Computed values

Within PBEsol, tetragonal SrHfO3 (space group I4/mcm) is found to have a cell volume per atom of 13.5 Å^3/atom.